Calculated properties

| crystal | symmetry | system | theory | computed bandgap energy [eV] |
|---|---|---|---|---|
| KAlSi2S6 | P1 | - | r2SCAN | 3.7 |
| CuCo2FeS4 | C2 | - | r2SCANh | 1.3 |
| ordered Sr0.6Ca0.4Si | Cmcm | - | r2SCAN | 0.0 |
| K2MgSi2N4 | C222 | - | HSE06 | 3.9 |
| Li2ZrBr6 | P-31c | - | HSE06 | 3.6 |
| LaRh(BO3)2 | R-3 | - | r2SCAN+rVV10 | 2.2 |
| ordered Mg0.4Cd0.6S | I-4m2 | - | HSE06 | 2.9 |
| Y2Al3Si2 | C2/m | - | PBE | 0.0 |
| K2NiF4-type Rb2ZnF4 | I4/mmm | - | an optimally tuned hybrid with spin-orbit coupling | 9.9 |
| lutetium stannate | Fd-3m | - | an optimally tuned hybrid with spin-orbit coupling | 5.2 |
| Na2SrRu12O24 | I4/m | - | r2SCAN | 0.0 |
| RbKSiF6 | F-43m | - | DD-r2SCANH with spin-orbit coupling | 14.1 |
| NaCu3S2 | P-42m | - | PBEsol | 0.5 |
| CoTcCl6 | P4/n | - | r2SCAN+U | 1.5 |
| OsO2 | Fm-3m | - | HSE06 | 2.8 |
| rhombohedral gadolinium oxyfluoride | - | - | HSE06 | 6.4 |
| CaU2O6 | P-3m1 | - | r2SCAN | 0.3 |
| CsAuF3 | I4/mmm | - | r2SCAN | 1.1 |
| Na2Ir3CuB4 | C2 | - | PBE | 0.0 |
| yttrium oxybromide | P4/nmm | - | HSE06 | 5.6 |
| TlBeSiF7 | P3m1 | - | r2SCAN0 | 7.7 |
| RbBiO2 | R-3m | - | r2SCAN | 1.1 |
| La2AlO3N | Cmcm | spin polarisation off | r2SCANh | 1.9 |
| SrHgSe2 | Pmc21 | - | HSE06 | 1.6 |